trigonal copper palladium telluride (Cu2PdTe6) [P-31m] was studied in HSE06, where its computed E_g (with SOC) equals 0.00 eV.

Within r²SCAN+rVV10, monoclinic CsSbS6 [P2_1/c] is found to have an average electron effective mass of 0.50 m_e.

Within r2SCAN, triclinic potassium europium molybdenum oxide (KEuMo2O8) [P-1] is found to have a mean Bader charge on potassium atoms of 0.89 e, a mean Bader charge on europium atoms of 2.21 e, a mean Bader charge on molybdenum atoms of 2.74 e and a mean Bader charge on oxygen atoms of -1.07 e.

rhombohedral barium copper arsenide (BaCu4As2) [R-3m] was studied in r2SCAN, where its average interband dielectric loss factor ε″ over the 800–2500 nm band equals 9.8.

hexagonal rubidium silver oxide (Rb6Ag2O) [P6_3mc] was studied in r2SCAN, where its cell volume per atom equals 43.0 A^3/atom.

tetragonal intermetallic YPt2In7 [I4/mmm] was studied in r2SCAN, where its shear modulus G equals 34.7 GPa, its Young modulus equals 90.9 GPa, its Poisson's ratio ν equals 0.31, its density equals 9.17 g/cm^3, its inverse volume compressibility equals 79.5 GPa and its universal anisotropic index equals 0.09.

Within HSE06, rhombohedral Na2RhTeO6 [R3] is found to have a computed energy band gap of 2.07 eV.

spinel Co3O4 was studied in GW (G0W0@r²SCAN), where its computed direct band gap equals 1.95 eV, its computed E_g (with SOC) equals 1.92 eV, its quasiparticle weight at the valence band maximum equals 0.62 and its quasiparticle renormalization factor Z at the CBM equals 0.66.

hexagonal AuTi4N2S [P-6m2] was studied in r2SCAN, where its EFG V_zz (N) equals -0.08 ×10²¹ V/m², its N-site field-gradient asymmetry parameter equals 0.00, its N quadrupolar coupling constant C_Q (absolute value) equals 0.040 MHz, its max. NQR freq. (N) equals 0.030 MHz, its EFG V_zz (S) equals 3.34 ×10²¹ V/m² and its S-site field-gradient asymmetry parameter equals 0.00.

orthorhombic sodium ytterbium osmium oxide (NaYb2OsO6) [Pmn2_1] was studied in r²SCAN shifted to the HSE06 gap, where its refractive index along the a axis at 589 nm equals 2.30, its index of refraction for b-polarized light (589 nm) equals 2.09 and its refractive index n_c at 589 nm equals 2.45.

Within r²SCAN+rVV10, Ba3Se [R-3m] is found to have an enthalpy of formation of -1.12 eV per atom.

Within r2SCAN, orthorhombic lanthanum ruthenium nitride (La3RuN) [Pnma] is found to have an absorption cross section per particle volume (C_abs/V) for a small sphere immersed in water, 400 to 700 nm of 15 μm²/μm³ and an absorption cross section per particle volume (C_abs/V) for a small sphere immersed in water, 700 to 1350 nm of 6.3 μm²/μm³.